Calculated properties

| Compound | Space group | System | measured | Method | Remark | Surface energy γ [J/m2] |
|---|---|---|---|---|---|---|
| Al2LiNaO4 (010) | C2/m | slab thickness = 4.3 Å | - | PBE | doubtful: it includes the strain energy of another functional's geometry | 1.84 |
| orthorhombic vanadium(V) oxide (010) | Pmmn | slab thickness = 5.8 Å | - | PBE | doubtful: it includes the strain energy of another functional's geometry | 0.47 |
| 3C-silver (001) | - | slab thickness = 18.2 Å | Ag (Fm-3m): mean surface energy 1.12 J/m² (polycrystal) | MEAM (force field) | - | 0.97 |
| SnSiO4 (010) | Cmmm | slab thickness = 13.0 Å | - | PBEsol | doubtful: it includes the strain energy of another functional's geometry | 1.20 |
| AlGa4P5 (11-20) | R3m | slab thickness = 7.7 Å | - | r²SCAN | doubtful: it includes the strain energy of another functional's geometry | 0.93 |
| ZnCo (11-20) | P-6m2 | slab thickness = 7.7 Å | - | PBEsol | - | 1.75 |
| CoVSi (010) | Pnma | slab thickness = 5.3 Å | - | PET-OMat-S (machine-learned potential) | - | 2.81 |
| AuPd (11-20) | P-6m2 | slab thickness = 7.0 Å | - | PBEsol | - | 1.61 |
| ω-zirconium (0001) | - | slab thickness = 11.5 Å | Zr (α (hcp), P63/mmc): mean surface energy 1.9 J/m² | PBE | - | 2.01 |
| HfSiO4 | I41/amd | (110) surface, 4.7 Å film | - | r²SCAN | doubtful: it includes the strain energy of another functional's geometry | 1.55 |
| AlVO4 | I-4m2 | (100) surface, 7.4 Å film | - | PBEsol+U | doubtful: it includes the strain energy of another functional's geometry | 0.54 |
| Ni3In2Bi2 | C2/m | (001) surface, 10.2 Å film | - | PET-OMat-S (machine-learned potential) | - | 0.68 |
| Ni3Fe | I4/mmm | (100) surface, 7.0 Å film | - | EAM (force field) | - | 1.82 |
| AuCu3-type Sn3Y (111) | - | slab thickness = 5.4 Å | - | PBE | doubtful: it includes the strain energy of another functional's geometry | 0.47 |
| wurtzite AlP | P63mc | (10-10) surface, 13.3 Å film | - | PBE+D3(BJ) | doubtful: it includes the strain energy of another functional's geometry | 1.08 |
| Ti2CrN3 | Immm | (010) surface, 8.4 Å film | - | PW91 | doubtful: it includes the strain energy of another functional's geometry | 1.14 |